With r2SCAN with HSE06 band edges, we obtain for an interstitial Pt atom (Pt_i) in 4H-SiC (in the growth that favours it most, with chemical potentials relative to the elements of -0.86 eV for Pt) (remark: a lower state may be missing; an unsure finite-size correction; not checked against measurements) a defect formation energy of the +4 charge state for EF at the valence band edge of 8.22 eV and a defect formation energy of the +3 charge state for EF at the valence band edge of 8.25 eV.